Calculated properties

Compound  Space group  Case  Theory  Remark  Substitution energy [eV]
ZrSSe  Pm  Ta substituting for Zr (next to 4 S and 2 Se), 1 in 8  HSE06+D3(BJ)  doubtful: it includes the strain energy of another functional's geometry  2.42
ScInGa$_2$O$_6$  Cm, monoclinic  S$_{O}$ center (next to 3 Ga), 1 out of 18  DFT-PBEsol  -  1.76
Ba2Nb5O9  P4/mmm  Na substituting for Ba, 1 in 4  MACE-MPA-0 (machine-learned potential)  -  1.87
ordered In$_{0.25}$Ga$_{0.75}$P  Amm2, orthorhombic  Te$_{P}$ center (next to 4 Ga), 1 out of 16  optB86b-vdW  doubtful: it includes the strain energy of another functional's geometry  1.04
ZrPd$_7$As$_2$  Fmmm, orthorhombic  Au$_{Pd}$ center (12-fold site), 1 out of 21  PET-OMat-S (machine-learned potential)  -  0.66
gamma-Ba$_4$Ta$_2$O$_9$  P6$_3$/m, hexagonal  Bi$_{Ta}$ center, 1 out of 4  optB88-vdW  doubtful: it includes the strain energy of another functional's geometry  8.94
NaInSb  P1, triclinic  Te$_{Sb}$ center (8-fold site), 1 out of 12  r2SCAN+SOC  doubtful: it includes the strain energy of another functional's geometry  -0.31
Pt$_2$NiCuAl$_6$  Cm, monoclinic  Au$_{Pt}$ center (next to 8 Al, 2 Cu and 1 Pt), 1 out of 6  DFT-HSE06  -  2.07
In$_3$Ga$_4$AsSb$_6$  Cm, monoclinic  Ge$_{Sb}$ center (site 1 of 6), 1 out of 18  OFR2  doubtful: it includes the strain energy of another functional's geometry  0.49
WMoTe4  -  Ta substituting for W in a sheet, 1 in 6  DFT-HSE06  doubtful: it includes the strain energy of another functional's geometry  -0.81
PdAuAgCu  P4mm, tetragonal  Zn$_{Au}$ center, 1 out of 8  DFT-HSE06  doubtful: it includes the strain energy of another functional's geometry  -0.15
Ba$_4$As$_2$ClI  P2/m, monoclinic  S$_{Cl}$ center, 1 out of 4  PET-OMat-S (machine-learned potential)  -  1.30
scrutinyite-type SnO$_2$  -  Cd$_{Sn}$ center, 1 out of 8  PET-OMat-S (machine-learned potential)  -  5.19
EuAu$_5$  P6/mmm, hexagonal  Lu$_{Eu}$ center, 1 out of 6  PET-OMat-S (machine-learned potential)  -  0.60
Sr$_2$Pt$_4$Ga$_3$As  C222, orthorhombic  Co$_{Pt}$ center (site 1 of 3), 1 out of 12  DFT-PBEsol  -  1.58
ordered Hg$_{0.25}$Zn$_{0.75}$Se  P3m1, trigonal  Ag$_{Hg}$ center, 1 out of 4  DFT-HSE06  doubtful: it includes the strain energy of another functional's geometry  0.82